Calculated properties

PBEsol gives monoclinic IS<sub>2</sub>SbSr [No. 11] a m<sub>h</sub>* (harmonic average over directions) of 0.753 mₑ. r2SCAN predicts that a substitutional antimony impurity at the selenium site (site 4 of 4) in monoclinic Mg<sub>3</sub>Pb<sub>4</sub>S<sub>3</sub>Se<sub>4</sub> [No. 8] (1 in 12) has a ΔE<sub>sub</sub> of 2.51 eV.